Calculated properties

Task: estimate the r2SCAN+rVV10 result for wz-ZnS with a cation-site Mg concentration of 41.7% (no applied stress, one SQS realization with cell contents Zn28Mg20S48).
Answer: volume per cation site 41.29 Å³, c/a ratio 1.629 and mean internal parameter u 0.3761

Q: What does r2SCAN+rVV10 give for Sr- and Ta-codoped o-Hf0.5Zr0.5O2 (Pca2₁), Sr at 3.12% and Ta at 6.25% of the cation sublattice (mechanically free, single SQS configuration Zr15Hf14Ta2SrO64, uniform polarization flip, spacer layers turn polar and polar layers turn into spacers)?
A: The volume per cation site (at the transition state) is 33.85 Å³ and the calculated band gap (at the transition state) is 4.40 eV.

Task: estimate the r2SCAN+rVV10 result for polar orthorhombic (Pca21) HfO2 with La on 12.5% of the cation sites and compensating vacancies on 3.12% of the O sites, with the dopants filling adjacent cation planes in turn, normal to the polar phase's b axis (unclamped Hf28La4O62 supercell, homogeneous polarization inversion that interconverts the polar and nonpolar layers) (remark: the band's highest image may be no saddle).
Answer: volume per cation site (at the transition state) 37.36 Å³ and calculated band gap (at the transition state) 3.84 eV

Task: estimate the r2SCAN+rVV10 result for polar orthorhombic (space group No. 29) ZrO2 with Sc on 6.25% of cation sites, compensating V_O on 1.56% and uncompensated V_O on 3.12% of O sites (0 GPa, one Zr30Sc2O61 quasirandom supercell, spatially uniform +P to −P switching, cross-plane oxygen motion through Pbcm).
Answer: volume per cation site (at the transition state) 32.73 Å³ and calculated band gap (at the transition state) 1.02 eV

Q: What does r2SCAN+rVV10 give for Ga-substituted polar orthorhombic Hf0.5Zr0.5O2 with Ga on 12.5% of cation sites and 3.12% of the O sites vacant to compensate it (film orientation (001), -2% biaxial strain, single quasi-random Hf14Zr14Ga4O62 supercell, lowest unconstrained path located for switching 32 formula units)?
A: The volume per cation site (at the transition state) is 32.33 Å³ and the calculated band gap (at the transition state) is 3.83 eV.

Task: estimate the r2SCAN+rVV10 result for wz-AlN:Li,Ta with 4.17% Li and 4.17% Ta as percentages of all cation sites (unstressed, one Al44Li2Ta2N48 SQS, uniform polarity inversion across the flat-layer hexagonal state).
Answer: volume per cation site (at the transition state) 19.92 Å³, c/a ratio (at the transition state) 1.302 and calculated band gap (at the transition state) 2.16 eV

Q: What does r2SCAN+rVV10 give for Pca2₁ ZrO2 with 6.25% Sn on the cation sites ((111)-oriented film at 0% biaxial strain, single Zr30Sn2O64 special quasirandom structure)?
A: The volume per cation site is 33.88 Å³, the mean polar displacement of the anions from their fluorite sites is 0.280 Å and the mean in-plane stress (positive if tensile) is -0.3 GPa.

Task: estimate the r2SCAN+rVV10 result for (Sr, Si)-codoped AlN in the rocksalt structure (4.17% and 4.17% of cation sites, respectively) (no applied stress, one SQS realization with cell contents Al44Sr2Si2N48).
Answer: volume per cation site 17.15 Å³